At the r²SCAN level, dissolved Re in CuAl2 (I4/mcm) (rich limits set by the pure elements or spontaneous vacancies, ignoring other compounds) (remark: this method missed its lab check) shows an equilibrium activation energy Q for diffusion via Al vacancies in the Cu-rich limit, measured from its lowest-energy site of 2.42 eV and an activation energy for Al-vacancy-mediated diffusion at equilibrium under Al-rich conditions, referenced to the most stable site of 3.38 eV. According to r²SCAN, Sb impurity in NbAl$_{3}$ (I4/mmm, #139) (chemical potentials bounded by the elemental phases or spontaneous vacancy formation, competing compounds not considered) (remark: this method missed its lab check) has an equilibrium activation energy Q for diffusion via Al vacancies in the Nb-rich limit, measured from its lowest-energy site of 2.18 eV and an activation energy for Al-vacancy-mediated diffusion at equilibrium under Al-rich conditions, referenced to the most stable site of 2.83 eV.